Calculated properties

- amorphous HfO2 with 6.7 OH per 100 Å² of surface, reaction [C4H9S]* + ZrCl4 → Cl* + [C4H9S]ZrCl3 at a full inhibitor layer of butanethiol (bound by BuSH + OH* → C4H9S* + H2O; 3.3 per nm²), A = 1.19 nm² per cell: optB88-vdW//r2SCAN+rVV10 (remark: not checked against measurements; one patch of a glass that a learned potential made) E(separated products) − E(separated reactants) 0.50 eV
- amorphous SiO2 with 4.1 OH per 100 Å² of surface, reaction CoCp(CO)2 → Co(C5H5)(CO)* + CO (CoCp(CO)2 = dicarbonyl(cyclopentadienyl)cobalt) at a full inhibitor layer of acetic acid (bound by AcOH + OH* → C2H3O2* + H2O; 3.4 per nm²), less one molecule per cell,, A = 1.45 nm² per cell: r2SCAN+rVV10 (remark: not checked against measurements; one patch of a glass that a learned potential made; the slab has a lower form) reaction energy from the separated reactants to the adsorbed products 1.41 eV, E(separated products) − E(separated reactants) 1.60 eV